Task: estimate the r2SCAN+rVV10 result for the reaction Y-O + NH3 → Y-NH2 + H-O of one molecule with one Y-O bond in a-Y₂Si₂O₇ (at one 2.3 Å bond picked as typical, with the attacked Y bonded to 7 O, and the leaving O to 4 Y at angles of 98°, 105° and 125° to the bond, with the molecule beside it, before it reacts) (remark: a learned potential made the glass; other bonds change too).
Answer: Bader charge of the attacked Y 2.18 e, Bader charge of the leaving O -1.40 e, Bader charge of the molecule's N -1.31 e and Bader charge of the transferred H 0.41 e